First-principles data

At the PET-OMat-S+D3(BJ) (machine-learned potential) level, cadmium zinc sulfide (Cd$_{4}$ZnS$_{5}$) [R3m] shows a lowest q = 0 optical phonon frequency ν$_{opt}$ (minus sign if imaginary) of 28.40 cm^-1.

According to DFT-r2SCAN, Pt6NiZn2 [Fmmm] has a lowest q = 0 optical phonon frequency ν$_{opt}$ (minus sign if imaginary) of 86.14 cm^-1.

According to MEAM (force field), MoPd$_{3}$ intermetallic [I4/mmm] has a lowest q = 0 optical phonon frequency ν$_{opt}$ (minus sign if imaginary) of 128.8 cm^-1.

According to MACE-MPA-0 (machine-learned potential), Ti5FeN6 [C2/m] (remark: not the ground state) has a lowest q = 0 optical phonon frequency ν$_{opt}$ (minus sign if imaginary) of -84.61 cm^-1.

At the SevenNet-l3i5 (machine-learned potential) level, lithium thallium gallium fluoride (LiTl$_{2}$GaF$_{6}$) [P-3m1] shows a lowest q = 0 optical phonon frequency ν$_{opt}$ (minus sign if imaginary) of -31.57 cm^-1.

At the PET-OMAD-S (machine-learned potential) level, La$_{5}$Se$_{4}$S [I4/mmm] shows a lowest q = 0 optical phonon frequency ν$_{opt}$ (minus sign if imaginary) of 19.18 cm^-1.

At the DFT-PBEsol level, LiBaBi intermetallic [P6$_{3}$/mmc] shows a lowest q = 0 optical phonon frequency ν$_{opt}$ (minus sign if imaginary) of 52.75 cm^-1.

According to DFT-PBEsol, Ga$_{4}$AlAsSb$_{4}$ [Cm] has a lowest q = 0 optical phonon frequency ν$_{opt}$ (minus sign if imaginary) of 49.32 cm^-1.